* SrSc2FeO6 (space group R-3, rhombohedral), Ru-on-Fe substitution, substituted fraction x = 1/4: DFT-r2SCAN (remark: doubtful: two programs disagree under PBEsol) D(E) averaged from about 0.4 eV below to about 0.4 eV above EF 0.133 states/eV per atom, total magnetization of the cell 16 μ_B, maximum spin magnetic moment on a single atom 3.599 μ_B
* Mo2SSe2Te (space group C2/m), sheet, 2 layers: r2SCAN+D3(BJ) IP 5.80 eV
* (100)-oriented Li2HgSiSe4 surface (space group I-42m, tetragonal), 11.4 Å slab: DFT-r2SCAN surface energy γ 0.44 J/m²
* La2Al2Se (space group R-3m, rhombohedral): SevenNet-0 (machine-learned potential) bulk modulus B0 70 GPa
* InSb (space group P3m1), Mo substituting for In, 1 in 18: DFT-r2SCAN (remark: doubtful: the moment doesn't fit the electron count, so bands are partly filled on this k-mesh) calculated maximum bandgap in the neighbourhood of the Fermi energy 0.266 eV, calculated energy gap between occupied and unoccupied states 0.000 eV; vs experiment: undoped InSb (zincblende, F-43m): band gap 0.17 eV (300 K)
* Ti3TaW4 (space group Cmm2): optB88-vdW D(E) averaged from about 0.2 eV below to about 0.2 eV above EF 1.211 states/eV per atom
* CaLa2Pd2 (space group P4/mbm, tetragonal), neutral missing Ca atom, 30-atom simulation cell: r2SCAN+SOC D(E) averaged from about 0.4 eV below to about 0.4 eV above EF 0.812 states/eV per atom
* (100)-oriented Ca4Pd2N surface (space group I4/mmm, tetragonal), 11.7 Å slab: DFT-r2SCAN E_vac − EF 2.68 eV
* YPt2Zn (space group P4/mmm, tetragonal): DFT-r2SCAN D(E) averaged from about 0.4 eV below to about 0.4 eV above EF 0.233 states/eV per atom
* PdNi3B2 (space group Fmm2, orthorhombic), neutral antisite Pd on the Ni sublattice (site 2 of 2), 36-atom simulation cell: DFT-HSE06 D(E) averaged from about 0.4 eV below to about 0.4 eV above EF 0.358 states/eV per atom
* (110)-oriented Mg2TiAu3 surface (space group P4/mmm, tetragonal), 8.9 Å slab: PBEsol+DMFT largest lasting magnetic moment of any d shell in the paramagnetic regime 1.007 μ_B, largest instantaneous d-shell magnetic moment 1.901 μ_B, m*/m_band 1.626
* HfZrN2O (space group I4mm, tetragonal): DFT-HSE06 calculated band-gap energy 2.86 eV
* (100)-oriented TiFePt2 surface (space group I4/mmm, tetragonal), 7.7 Å slab: WC (remark: doubtful: it includes the strain energy of another functional's geometry) surface energy γ 2.83 J/m²
* La4RuZn2 (space group C2/m, monoclinic): BEEF-vdW D(E) averaged from about 0.4 eV below to about 0.4 eV above EF 0.954 states/eV per atom
* TaW3SSe7 (space group Cm), neutral W vacancy (next to 2 S and 4 Se), 24-atom cell: HSE06+D3(BJ) (remark: doubtful: the average over energy may be far from the value at the Fermi level itself, and can even change the other way) D(E) averaged from about 0.4 eV below to about 0.4 eV above EF 0.214 states/eV per atom
* (100)-oriented FrAuSe surface (space group Cmcm, orthorhombic), 3.6 Å slab: r2SCAN+D4 IP 3.95 eV
* Y3MgZnGa (space group Cm): DFT (LDA) D(E) averaged from about 0.4 eV below to about 0.4 eV above EF 0.788 states/eV per atom
* GaSi3C3N (space group Pm), neutral Ga vacancy, 32-atom cell: DFT-r2SCAN average outward displacement of the defect's nearest neighbors 0.144 Å, greatest distance moved by any host atom 0.171 Å
* In5GaTeSe5 (space group Cm, monoclinic), atomically thin sheet, 1 layer thick: HSE06+D3 calculated smallest valence-to-conduction band gap at the same k-point 2.189 eV
* Pt4Cu3Al3 (space group P1, triclinic), neutral missing Pt atom (next to 3 Al, 5 Cu and 3 Pt), 30-atom simulation cell: DFT-r2SCAN average outward displacement of the defect's nearest neighbors -0.124 Å, greatest distance moved by any host atom 1.743 Å
* MgLaPd2Ge2 (space group P-3m1), (10-10) surface, 15.0 Å film: optB86b-vdW E_vac − EF 4.53 eV
* Zr2TiPdNi3As4 (space group P1, triclinic), neutral missing As atom (9-fold site), 33 atoms per supercell, pure elements as reference: DFT-r2SCAN formation enthalpy 3.37 eV
* (11-20)-oriented NiCuAl3 surface (space group R3m, rhombohedral), 6.9 Å slab: SevenNet-0 (machine-learned potential) surface energy γ 1.15 J/m²
* rock salt InAs, Co-on-In substitution, substituted fraction x = 1/27: optPBE-vdW (remark: doubtful: it includes the strain energy of another functional's geometry) energy of substitution 0.61 eV